Computed values

YbHOSe in #11 was studied in MS2, where its volume equals 15.6 Å³ per atom.

CaSiF6 in R-3 (-2% uniaxial strain along [0001]) was studied in PBEsol (remark: doubtful: the pseudopotential, basis or grid may have caused an error), where its volume equals 14.1 Å³ per atom.

Within SevenNet-0+D3(BJ) (machine-learned potential), LuAlO₃ (LuAP) in #160 is found to have a volume of 10.0 Å³ per atom.

Within CHGNet 0.3.0 (machine-learned potential), Al₃GaAs₄ in #160 is found to have a volume of 23.6 Å³ per atom.